Simulation summary

Formula & Case & Theory & Remark & Quadrupole coupling C_Q of ⁶⁷Zn [MHz] & Field-gradient asymmetry η \\
\hline
amorphous In-Zn oxide (In:Zn = 1:1) & Zn atom (with a share of the trapped electrons; neighbours O at 1.93, 2.04 and 2.14 Å; nearest metal In at 2.77 Å; 3.76 Å from the defect) at interstitial H (charge -1; as a hydroxyl; nearest metals Zn at 2.5 Å, Zn at 2.7 Å, In at 2.8 Å, In at 2.8 Å and In at 3.0 Å) & HSE06 on r2SCAN geometries & such values missed their lab check; a learned potential made the glass; it may ionize in a larger cell; metals trap two of the electrons, and in HSE06 such forms are almost never as stable as charge +1 & 23.4 & 0.72 \\